Computed values

## HfSi2Ta (P2_1/m), in the ZrHfSi2 lattice
PBEsol results
calculated bandgap energy: 0.00 eV

## Ta2VC3 (Immm), -0.75% biaxial strain in the (100) plane
rev-vdW-DF2 results
calculated bandgap energy: 0.00 eV